DFT results

With HSE06-D3//r2SCAN+rVV10, we obtain for F₂ on Si(100)-(2×1) with each dimer atom capped by a single Cl (molecular adsorbate, areal density 0.85 nm⁻²) (remark: not checked against measurements; at best metastable, as a reacted form is lower in r2SCAN+rVV10) an adsorption energy E_ads (negative = exothermic) of -0.03 eV.